DFT-PBEsol gives a SrSnP(100) slab (P4/nmm) (thickness t = 10.8 Å) a surface energy γ of 0.8 J/m².